| formula | symmetry | case | functional | remark | result | measured |
|---|---|---|---|---|---|---|
| FeSi2 | P4/mmm | - | r2SCAN meta-GGA | - | a-axis lattice constant 2.680 angstrom; c-axis lattice parameter 5.106 angstrom | a = 2.69, c = 5.08 Å (ferdisilicite, tetragonal) |
| HfVAu4(1 0 1) slab | P4/mmm | 9.6 Å film | r2SCAN meta-GGA | - | density of states within about 0.2 eV of the Fermi energy 0.592 states/eV per atom; spin polarization around the Fermi energy 18.36 %; maximum spin magnetic moment on a single atom 2.474 Bohr magnetons | - |
| Li3BrI2 | Imm2 | - | r2SCAN meta-GGA | doubtful | directionally averaged hole effective mass (harmonic mean) 1.225 m_e | - |
| FePd6In | P4/mmm | Zn_In center, 1 in 4 | DFT (PBEsol) | - | a-axis lattice constant 3.887 angstrom; c-axis lattice parameter 7.743 angstrom; average distance from the dopant site to its 12 nearest neighbors 2.754 angstrom; atomic volume change ΔΩ/Ω0 -1.196 % | - |
| CuAsSe(1 0 0) slab | Pnma | 5.8 Å film | r2SCAN+SOC | - | ionization energy 4.52 eV | - |
| KRhSe2(11-20) slab | R-3m | 7.7 Å film | r2SCAN meta-GGA | - | CBM depth below vacuum 3.28 eV | - |
| ZrSe2 | P63mc | Sb_Se center (site 2 of 2), 1 in 16 | CAM-B3LYP | - | calculated widest band gap in the vicinity of the Fermi level 0.709 eV; calculated HOMO-LUMO energy gap ΔEHL 0.000 eV | undoped ZrSe2 (C6 (CdI2 type), P-3m1): optical gap = 1.2 eV (298 K) |
| Ba2CuO2F2 | I4/mmm | - | N12 | - | calculated energy gap 0.00 eV | - |
| Ga2Al2NP3 | Pm | - | DFT (PBEsol) | - | calculated widest band gap in the vicinity of the Fermi level 0.597 eV; calculated HOMO-LUMO energy gap ΔEHL 0.597 eV | - |
| Co2Pt3Cu(1 0 1) slab | P4/mmm | 7.8 Å film | DFT (PBEsol) | - | density of states within about 0.2 eV of the Fermi energy 1.085 states/eV per atom; spin polarization around the Fermi energy -51.37 %; maximum spin magnetic moment on a single atom 2.035 Bohr magnetons | - |
| CoS2O6F2 | P-3 | sheet, 1 layer | r2SCAN+rVV10 | - | directionally averaged hole effective mass (harmonic mean) 5.419 m_e; maximum spin magnetic moment on a single atom 2.687 Bohr magnetons | - |
| Cs3Au2Br | P4/mmm | (110) surface, 5.9 Å film | DFT (PBEsol) | - | surface energy 0.15 J/m2 | - |
| Ba2EuNbO6 | I4/m | Ta_Nb center, 1 in 4 | DFT (PBEsol) | - | density of states within about 0.4 eV of the Fermi energy 0.662 states/eV per atom; spin polarization around the Fermi energy 100 %; total magnetization of the cell 24 Bohr magnetons; maximum spin magnetic moment on a single atom 6.005 Bohr magnetons | - |
| Mg2La3Ga9 | C2/m | neutral Mg-on-Ga antisite (3-fold site), 28-atom cell, from the pure elements | r2SCAN+SOC | doubtful: it includes the strain energy of another functional's geometry | energy of formation 0.57 eV | - |
| MgPb2I6 | C2/m | - | MACE-MPA-0+D3(BJ) (machine-learned potential) | - | bulk modulus B 14 GPa | - |
| LaYO3 | P-6m2 | neutral O vacancy, 30-atom cell | HSE06 hybrid DFT | doubtful: the moment doesn't fit the electron count, so bands are partly filled on this k-mesh | calculated widest band gap in the vicinity of the Fermi level 2.357 eV; calculated HOMO-LUMO energy gap ΔEHL 0.000 eV; total magnetization of the cell 1 Bohr magnetons; maximum spin magnetic moment on a single atom 0.033 Bohr magnetons | - |